C8H12N2NiO4S2 (No. 4) by r2SCAN+rVV10 => elastic constant C11 42.8 GPa, elastic constant C12 6.7 GPa, elastic constant C13 13.5 GPa, elastic constant C22 33.7 GPa, elastic constant C23 2.8 GPa, elastic constant C33 29.5 GPa
S4ScY3 (No. 65) by r²SCAN => elastic constant C44 28.9 GPa, elastic constant C55 106 GPa, elastic constant C66 28.2 GPa
Co2CuF9 (No. 5) by r2SCAN+U => elastic constant C46 44.3 GPa
Sc2GaGe (P21/m) by r²SCAN => elastic constant C44 89.4 GPa, elastic constant C55 61.0 GPa, elastic constant C66 54.6 GPa, elastic constant C15 -16.9 GPa, elastic constant C25 9.0 GPa, elastic constant C35 0.3 GPa
Ba3Au4Ge2 (C2/m) by r²SCAN => elastic constant C44 16.0 GPa, elastic constant C55 24.1 GPa, elastic constant C66 14.3 GPa, elastic constant C15 -6.5 GPa, elastic constant C25 -11.9 GPa, elastic constant C35 -8.4 GPa
IrPdB (Fdd2) by r²SCAN => elastic constant C11 336 GPa, elastic constant C12 173 GPa, elastic constant C13 231 GPa, elastic constant C22 412 GPa, elastic constant C23 159 GPa, elastic constant C33 366 GPa
BiCaIn2Te4 (No. 10) by r2SCAN+rVV10 => elastic constant C44 36.9 GPa, elastic constant C55 37.2 GPa, elastic constant C66 22.5 GPa, elastic constant C15 -14.0 GPa, elastic constant C25 15.1 GPa, elastic constant C35 1.2 GPa
Ni5O6 (C2/m) by r2SCAN+U => elastic constant C11 269 GPa, elastic constant C12 94.2 GPa, elastic constant C13 102 GPa, elastic constant C22 324 GPa, elastic constant C23 114 GPa, elastic constant C33 284 GPa
CdCuDy (No. 189) by r²SCAN => elastic constant C11 121 GPa, elastic constant C12 52.1 GPa, elastic constant C13 70.1 GPa, elastic constant C33 97.9 GPa, elastic constant C44 47.8 GPa
Ag2AlY4Zn (No. 166) by r²SCAN => elastic constant C11 116 GPa, elastic constant C12 51.2 GPa, elastic constant C13 40.0 GPa, elastic constant C33 126 GPa, elastic constant C44 27.7 GPa, elastic constant C14 -11.9 GPa
AgMg3Pd (No. 63) by r²SCAN => elastic constant C44 54.1 GPa, elastic constant C55 17.1 GPa, elastic constant C66 54.3 GPa
sodium bis(oxalato)borate (NaBC4O8) (No. 63) by r²SCAN => elastic constant C11 35.5 GPa, elastic constant C12 6.5 GPa, elastic constant C13 -0.5 GPa, elastic constant C22 115 GPa, elastic constant C23 15.2 GPa, elastic constant C33 47.2 GPa